DFT results

tetragonal VZn2In (P4/mmm) was studied in r²SCAN, where its imaginary part of the interband dielectric function at 0.5 eV equals 32, its imaginary part of the interband dielectric function at 0.75 eV equals 28, its imaginary part of the interband dielectric function at 1 eV equals 26, its imaginary part of the interband dielectric function at 1.25 eV equals 24, its imaginary part of the interband dielectric function at 1.5 eV equals 25 and its imaginary part of the interband dielectric function at 2 eV equals 23. Ca2SnBi4 (I4/mmm) was studied in r2SCAN+rVV10, where its imaginary part of the interband dielectric function at 3 eV equals 4.8 and its imaginary part of the interband dielectric function at 5 eV equals 5.9. tetragonal Mg5Pd4Ag (P4/mmm) was studied in r²SCAN, where its imaginary part of the interband dielectric function at 0.5 eV equals 80, its imaginary part of the interband dielectric function at 0.75 eV equals 38, its imaginary part of the interband dielectric function at 1 eV equals 17, its imaginary part of the interband dielectric function at 1.25 eV equals 8.5, its imaginary part of the interband dielectric function at 1.5 eV equals 5.7 and its imaginary part of the interband dielectric function at 2 eV equals 5.2. tetragonal LaCuSbO (P4/nmm) was studied in r²SCAN, where its imaginary part of the interband dielectric function at 3 eV equals 11 and its imaginary part of the interband dielectric function at 5 eV equals 6.8. Within r²SCAN, hexagonal Mg3RhPt2In3 (P-62m) is found to have an imaginary part of the interband dielectric function at 0.5 eV of 89, an imaginary part of the interband dielectric function at 0.75 eV of 44, an imaginary part of the interband dielectric function at 1 eV of 35, an imaginary part of the interband dielectric function at 1.25 eV of 35, an imaginary part of the interband dielectric function at 1.5 eV of 27 and an imaginary part of the interband dielectric function at 2 eV of 13. Within r²SCAN, orthorhombic Ca7Ga3N2 (Cmmm) is found to have an imaginary part of the interband dielectric function at 3 eV of 12 and an imaginary part of the interband dielectric function at 5 eV of 4.9. Within r²SCAN, TiNb3N4 (Pm-3m) is found to have an imaginary part of the interband dielectric function at 0.5 eV of 37, an imaginary part of the interband dielectric function at 0.75 eV of 18, an imaginary part of the interband dielectric function at 1 eV of 10, an imaginary part of the interband dielectric function at 1.25 eV of 7.2, an imaginary part of the interband dielectric function at 1.5 eV of 5.9 and an imaginary part of the interband dielectric function at 2 eV of 4.0. tetragonal W4Mo5 (I4/mmm) was studied in r²SCAN, where its imaginary part of the interband dielectric function at 0.5 eV equals 25, its imaginary part of the interband dielectric function at 0.75 eV equals 25, its imaginary part of the interband dielectric function at 1 eV equals 22, its imaginary part of the interband dielectric function at 1.25 eV equals 18, its imaginary part of the interband dielectric function at 1.5 eV equals 20 and its imaginary part of the interband dielectric function at 2 eV equals 29. tetragonal Y3ZrIr4 (P4/mmm) was studied in r²SCAN, where its imaginary part of the interband dielectric function at 3 eV equals 9.6 and its imaginary part of the interband dielectric function at 5 eV equals 12. rhombohedral Hf2SbTe2 (R-3m) was studied in r2SCAN+rVV10, where its imaginary part of the interband dielectric function at 3 eV equals 14 and its imaginary part of the interband dielectric function at 5 eV equals 9.3. tetragonal Y2TiRh4As3 (P-4m2) was studied in r²SCAN, where its imaginary part of the interband dielectric function at 3 eV equals 16 and its imaginary part of the interband dielectric function at 5 eV equals 8.5. Ti3SnC2 MAX phase was studied in r²SCAN, where its imaginary part of the interband dielectric function at 0.5 eV equals 43, its imaginary part of the interband dielectric function at 0.75 eV equals 28, its imaginary part of the interband dielectric function at 1 eV equals 29, its imaginary part of the interband dielectric function at 1.25 eV equals 32, its imaginary part of the interband dielectric function at 1.5 eV equals 22 and its imaginary part of the interband dielectric function at 2 eV equals 17. Within r²SCAN, Nb8Ir (Fmmm) is found to have an imaginary part of the interband dielectric function at 3 eV of 17 and an imaginary part of the interband dielectric function at 5 eV of 18. orthorhombic Sc3IrCu (Cmcm) was studied in r²SCAN, where its imaginary part of the interband dielectric function at 3 eV equals 8.0 and its imaginary part of the interband dielectric function at 5 eV equals 11. Within r²SCAN, trigonal Mg3RhCu2 (P-3m1) is found to have an imaginary part of the interband dielectric function at 0.5 eV of 66, an imaginary part of the interband dielectric function at 0.75 eV of 47, an imaginary part of the interband dielectric function at 1 eV of 21, an imaginary part of the interband dielectric function at 1.25 eV of 11, an imaginary part of the interband dielectric function at 1.5 eV of 9.5 and an imaginary part of the interband dielectric function at 2 eV of 14. Zr2Au3Al (Fmmm) was studied in r²SCAN, where its imaginary part of the interband dielectric function at 0.5 eV equals 53, its imaginary part of the interband dielectric function at 0.75 eV equals 32, its imaginary part of the interband dielectric function at 1 eV equals 32, its imaginary part of the interband dielectric function at 1.25 eV equals 30, its imaginary part of the interband dielectric function at 1.5 eV equals 28 and its imaginary part of the interband dielectric function at 2 eV equals 23. Within r²SCAN, tetragonal Mg2Pd4Pt2P (I4/mmm) is found to have an imaginary part of the interband dielectric function at 3 eV of 9.6 and an imaginary part of the interband dielectric function at 5 eV of 6.0. monoclinic Sr2Au6ZnAl (C2/m) was studied in r²SCAN, where its imaginary part of the interband dielectric function at 3 eV equals 5.3 and its imaginary part of the interband dielectric function at 5 eV equals 4.3. tetragonal ZrRhPdAl (I-4m2) was studied in r²SCAN, where its imaginary part of the interband dielectric function at 0.5 eV equals 50, its imaginary part of the interband dielectric function at 0.75 eV equals 28, its imaginary part of the interband dielectric function at 1 eV equals 28, its imaginary part of the interband dielectric function at 1.25 eV equals 27, its imaginary part of the interband dielectric function at 1.5 eV equals 26 and its imaginary part of the interband dielectric function at 2 eV equals 22. tetragonal LaCoC2 (P41) was studied in r²SCAN, where its imaginary part of the interband dielectric function at 0.5 eV equals 9.1, its imaginary part of the interband dielectric function at 0.75 eV equals 13, its imaginary part of the interband dielectric function at 1 eV equals 17, its imaginary part of the interband dielectric function at 1.25 eV equals 15, its imaginary part of the interband dielectric function at 1.5 eV equals 18 and its imaginary part of the interband dielectric function at 2 eV equals 20. Mg3Ir2Ga (Fd-3m) was studied in r²SCAN, where its imaginary part of the interband dielectric function at 0.5 eV equals 49, its imaginary part of the interband dielectric function at 0.75 eV equals 35, its imaginary part of the interband dielectric function at 1 eV equals 30, its imaginary part of the interband dielectric function at 1.25 eV equals 29, its imaginary part of the interband dielectric function at 1.5 eV equals 29 and its imaginary part of the interband dielectric function at 2 eV equals 21. Within r²SCAN, orthorhombic TiPt4Al3 (Pmma) is found to have an imaginary part of the interband dielectric function at 3 eV of 13 and an imaginary part of the interband dielectric function at 5 eV of 9.8. La2RuPd (Amm2) was studied in r²SCAN, where its imaginary part of the interband dielectric function at 0.5 eV equals 54, its imaginary part of the interband dielectric function at 0.75 eV equals 41, its imaginary part of the interband dielectric function at 1 eV equals 26, its imaginary part of the interband dielectric function at 1.25 eV equals 23, its imaginary part of the interband dielectric function at 1.5 eV equals 33 and its imaginary part of the interband dielectric function at 2 eV equals 21. hexagonal Zr3RhAl3Si2 (P-62m) was studied in r²SCAN, where its imaginary part of the interband dielectric function at 3 eV equals 17 and its imaginary part of the interband dielectric function at 5 eV equals 10.